Calculated properties

compound, symmetry, theory, result
ordered Cd0.75Zn0.25O, "Cmmm, No. 65", r²SCAN, hole effective mass along the b axis 0.46 m0; mh* along c 1.6 m0; hole effective mass along the a axis 1.6 m0
BaNbTeO6, P-31c, r²SCAN, plasma frequency ωp 1.86 eV; √⟨v_F²⟩ 3.02 ×10⁵ m/s; ρ·λ 43.7 ×10⁻¹⁶ Ω m²; smallest intraband plasma frequency 0.24 eV; maximum Drude plasma frequency 2.27 eV; ρλ product along the best axis 29.3 ×10⁻¹⁶ Ω m²
CoMnIO6, "P-31c, No. 163", r²SCAN+U, volume per atom 11.0 Å³ per atom
Y5NiCu4, "P4/mmm, No. 123", r²SCAN, formation energy from the elements -0.24 eV/atom